Crystal; Symmetry; System; Theory; Result; observed
Mg15MoSi16O48; Cm; -; r²SCAN; "density 4.10 g/cm³; cohesive energy 5.77 eV/atom"; -
Cu7FeV8O32; Cm; -; r2SCAN+U+rVV10; "density 4.67 g/cm³; energy above competing phases 121 meV/atom"; -
Sc2SbTe; P63/mmc; -; r²SCAN; "density 5.51 g/cm³; energy above competing phases -13 meV/atom; cohesive energy 4.49 eV/atom; states at Fermi level 0.63 per eV per atom"; -
YbAu2In; Fm-3m; -; GGA-PBEsol; "density 13.93 g/cm³; energy above competing phases 2 meV/atom; states at Fermi level 0.74 per eV per atom"; -
Bi8MgGe7Se20; Cm; spin-restricted; r2SCAN+rVV10; "density 6.69 g/cm³; cohesive energy 3.29 eV/atom"; -
Zr10Si3Sb3F; P-62m; spin-restricted; r²SCAN; "density 6.65 g/cm³; cohesive energy 5.60 eV/atom; states at Fermi level 0.692 per eV per atom"; -
YPd2Ge; Pnma; -; r²SCAN; "density 8.53 g/cm³; energy above competing phases -14 meV/atom; cohesive energy 4.99 eV/atom; states at Fermi level 0.34 per eV per atom"; -
PtBe5; F-43m; -; r²SCAN; "density 7.53 g/cm³; cohesive energy 4.60 eV/atom"; -
Ta4CoBe; I422; -; r²SCAN; "density 14.61 g/cm³; energy above competing phases 28 meV/atom; cohesive energy 6.88 eV/atom; states at Fermi level 0.80 per eV per atom"; -
La3BiO6; R-3; -; r²SCAN; "density 6.61 g/cm³; energy above competing phases 56 meV/atom; cohesive energy 6.17 eV/atom"; -
Ga2BiAs; I-42d; -; r2SCAN+rVV10; "density 6.60 g/cm³; cohesive energy 3.10 eV/atom; states at Fermi level 0.00 per eV per atom"; -
Ba2Ti6O13; C2/m; -; r²SCAN; "density 4.79 g/cm³; energy above competing phases -9 meV/atom; cohesive energy 6.65 eV/atom"; -
Hf2Zr2N3; C2/m; -; r2SCAN+rVV10; "density 10.26 g/cm³; energy above competing phases 31 meV/atom; cohesive energy 7.43 eV/atom; states at Fermi level 0.35 per eV per atom"; -
CdZnO2; R-3m; -; r²SCAN; "density 7.70 g/cm³; energy above competing phases 92 meV/atom; cohesive energy 3.41 eV/atom"; -
Pb2ZrTiO6; P4mm; -; r2SCAN+U; "density 7.82 g/cm³; energy above competing phases 21 meV/atom"; -
stannite Cu2CdGeSe4; -; spin-restricted; r2SCAN+rVV10; "density 5.73 g/cm³; cohesive energy 3.46 eV/atom"; Cu2CdGeSe4 (stannite, I-42m): density = 5.707 g/cm³ (300 K, X-ray)
LiTaO2; P6_3/mmc; -; r²SCAN; "density 9.42 g/cm³; energy above competing phases 56 meV/atom; cohesive energy 6.33 eV/atom"; -
MgZn2Se2S; Cmc21; -; r2SCAN+rVV10; "density 4.24 g/cm³; energy above competing phases 39 meV/atom; cohesive energy 3.36 eV/atom"; -
Y2PtGa3; Cm; -; r²SCAN; "density 8.12 g/cm³; energy above competing phases 26 meV/atom; cohesive energy 4.70 eV/atom; states at Fermi level 0.39 per eV per atom"; -
MgZnGa; Pnma; -; r²SCAN; "density 5.06 g/cm³; cohesive energy 2.14 eV/atom; states at Fermi level 0.245 per eV per atom"; -
Mg4Hg11MnSe16; I-42m; -; r2SCAN+rVV10; "density 6.73 g/cm³; energy above competing phases 38 meV/atom; cohesive energy 2.50 eV/atom"; -
chalcopyrite CdSnP2; I-42d; -; r2SCAN+rVV10; "density 4.82 g/cm³; energy above competing phases -31 meV/atom; cohesive energy 3.14 eV/atom"; density = 4.853 g/cm³ (chalcopyrite, X-ray)
YSc4O; Cmcm; -; r²SCAN; "density 3.75 g/cm³; energy above competing phases 134 meV/atom; cohesive energy 4.79 eV/atom; states at Fermi level 0.89 per eV per atom"; -
MgHgCd2S4; I-42m; -; r2SCAN+rVV10; "density 4.90 g/cm³; energy above competing phases 29 meV/atom; cohesive energy 3.04 eV/atom"; -
Na3CoO3; P-1; -; r2SCAN+U; "density 3.07 g/cm³; energy above competing phases -12 meV/atom"; -
Y16Al15RuO48; P-1; -; r2SCAN0; "density 5.54 g/cm³; energy above competing phases 7 meV/atom"; -
Si2Se; P2/c; -; r2SCAN+rVV10; "density 3.36 g/cm³; energy above competing phases 109 meV/atom; cohesive energy 4.26 eV/atom"; -
Ca2CuGa; P2_1/m; -; GGA-PBEsol; "density 3.63 g/cm³; energy above competing phases 37 meV/atom; states at Fermi level 0.63 per eV per atom"; -
SrCu2Sb2; P4/nmm; -; r2SCAN+rVV10; "density 6.89 g/cm³; energy above competing phases -10 meV/atom; cohesive energy 3.67 eV/atom; states at Fermi level 0.28 per eV per atom"; -
YInTe3; Ama2; -; r2SCAN+rVV10; "density 5.14 g/cm³; energy above competing phases 39 meV/atom; cohesive energy 3.89 eV/atom"; -
NaC6H3O5N2·H2O; C2; -; r2SCAN+rVV10; "density 1.92 g/cm³; energy above competing phases 485 meV/atom; cohesive energy 4.75 eV/atom"; -
2H-CuCoO2; -; -; GGA-PBEsol; "density 6.65 g/cm³; energy above competing phases -25 meV/atom"; -